According to PBEsol (partly with r2SCAN force constants) + T-matrix and Boltzmann transport, Ag on Si's site in 4H-SiC [P63mc] (4H polytype, hexagonal (h) Si site, charge -1, 2 unpaired electrons, no free-carrier scattering, 1e20 defects/cm³) (remark: the same calculation in r2SCAN missed its lab check on dopants that give free carriers; the defect's scattering is probably a little low; leaves out scattering by the defect's spin or reorientation; rough, as its electronic state depends on the k-points; the force constants are rough; sensitive to a small gap between the defect's levels) has a mean phonon-defect scattering rate τ⁻¹ at 2 THz from the force-constant perturbation VK alone of 1.4 ns⁻¹, a mean phonon-defect scattering rate τ⁻¹ at 3 THz from the force-constant perturbation VK alone of 8.8 ns⁻¹, a mean phonon-defect scattering rate τ⁻¹ at 4 THz from the force-constant perturbation VK alone of 47 ns⁻¹, a mean phonon-defect scattering rate τ⁻¹ at 6 THz from the force-constant perturbation VK alone of 290 ns⁻¹, a mean phonon-defect scattering rate τ⁻¹ at 8 THz from the force-constant perturbation VK alone of 180 ns⁻¹ and a mean phonon-defect scattering rate τ⁻¹ at 12 THz from the force-constant perturbation VK alone of 140 ns⁻¹.

According to PBEsol (partly with r2SCAN force constants) + T-matrix and Boltzmann transport, a cobalt-on-gallium substitution in GaN (defect charge +2, concentration 1e20 cm⁻³, carrier-phonon scattering not included) (remark: the same calculation in r2SCAN missed its lab check on dopants that give free carriers; the defect's scattering is probably a little low; the change in the bonds probably reaches beyond the atoms calculated; from a small supercell, whose images affect the defect strongly) has a mean phonon-defect scattering rate τ⁻¹ at 1 THz from the force-constant perturbation VK alone of 0.0089 ns⁻¹, a mean phonon-defect scattering rate τ⁻¹ at 1.5 THz from the force-constant perturbation VK alone of 0.060 ns⁻¹, a mean phonon-defect scattering rate τ⁻¹ at 2 THz from the force-constant perturbation VK alone of 0.26 ns⁻¹, a mean phonon-defect scattering rate τ⁻¹ at 3 THz from the force-constant perturbation VK alone of 2.3 ns⁻¹, a mean phonon-defect scattering rate τ⁻¹ at 4 THz from the force-constant perturbation VK alone of 15 ns⁻¹ and a mean phonon-defect scattering rate τ⁻¹ at 6 THz from the force-constant perturbation VK alone of 48 ns⁻¹.